First-principles data

Compound & Space group & Theory & Remark & ΔH$_{mix}$ relative to IrRu$_8$ (I4/mmm) and IrFe$_8$ (I4/mmm) [meV/atom] \\
\hline
orthorhombic IrFe$_3$Ru$_5$ & No. 44 & DFT-HSE06 & doubtful: it includes the strain energy of another functional's geometry & -51.82 \\
tetragonal IrFe$_4$Ru$_4$ & No. 139 & optPBE-vdW & doubtful: it includes the strain energy of another functional's geometry & 18.90 \\